Task: estimate the HSE06 result for an Al-for-Y substitution adjacent to an O self-interstitial in cubic yttrium sesquioxide (most stable geometry for each charge state) (remark: it may have changed its form; not checked against measurements).
Answer: strain-induced change in formation energy of the defect in charge state 0, most favourable orientation, (001) biaxial strain of +2% 27 meV

Q: What does HSE06 give for Pt on a lattice site adjacent to interstitial H in elemental silicon (most stable geometry for each charge state) (remark: it may have changed its form)?
A: The strain-induced change in formation energy of the defect in charge state 0, most favourable orientation, (001) biaxial strain of +2% is -166 meV.